First-principles data

Formula  Space group  System  Functional  Remark  Result
β-gallium sesquioxide  C2/m, no. 12  zinc at an interstitial site (Zn_i), in the lowest form on its migration path  HSE06 hybrid DFT  a rival form or path lies close; not checked against measurements  algebraically smallest eigenvalue of Pij, the elastic dipole tensor, in the +2 charge state with EF at the valence-band edge (positive if the crystal expands) 10.4 eV; middle eigenvalue of the elastic dipole tensor, charge state +2, EF at the valence band maximum (positive for lattice expansion) 17.3 eV; most positive principal value of the elastic dipole tensor for charge state +2, Fermi level pinned at the VBM (positive for an expansive defect) 22.7 eV
reduced-density amorphous InGaZnO4 (ρ = 5.24 g cm⁻³)  -  In atom (neighbours O at 2.13, 2.14, 2.15 and 2.33 Å; nearest metal Ga at 3.05 Å; 3.02 Å from the defect) with the most spin in its sphere at an O vacancy holding two H (charge +1; as one H on metal and a hydroxyl; the missing O was bonded to 1 In, 1 Ga and 1 Zn; nearest metals Ga at 1.7 Å, Zn at 2.0 Å, Zn at 2.9 Å, In at 3.0 Å and In at 3.6 Å)  r2SCAN meta-GGA  not checked against measurements; a learned potential made the glass; this method's Ga and In couplings were 30 to 70% too small in two measured radicals; the isotropic part lacks core polarization  isotropic ¹¹⁵In HFCC 4947 MHz; smallest-magnitude eigenvalue of the In-115 hyperfine matrix 4885 MHz; A_mid(¹¹⁵In) (hyperfine principal value of intermediate magnitude) 4889 MHz; ¹¹⁵In A-tensor principal value (largest by absolute value) 5067 MHz
SiH3I on δ-Ni2Si(100), Ni-terminated, in the b < a < c axis setting  -  -  RPBE//rev-vdW-DF2  the same calculation in rev-vdW-DF2 missed its lab check on binding energies  free energy of adsorption with harmonic vibrational contributions at 200 °C and 10 Pa -0.15 eV; free energy of adsorption with harmonic vibrational contributions at 300 °C and 10 Pa 0.11 eV; free energy of adsorption with harmonic vibrational contributions at 400 °C and 10 Pa 0.37 eV
clean NiSi(010) surface (indexed in Pnma with b as the shortest axis)  -  Mo atom (bonded to O and 4 Cl, and to Si and Ni of the surface) of intact adsorbed MoOCl4, coverage 0.89 per nm²  PBEsol ΔSCF on r2SCAN+rVV10 geometries  not checked against measurements; the thin slab distorts; the surface is metastable, as it has a lower form; at best metastable, as a reacted form is lower; less sure for a transition metal in a compound  Mo 3d5/2 CLS after adding the surface's pre-adsorption work function (ref. Mo bonded to O and 4 Cl in MoOCl4 gas) -6.00 eV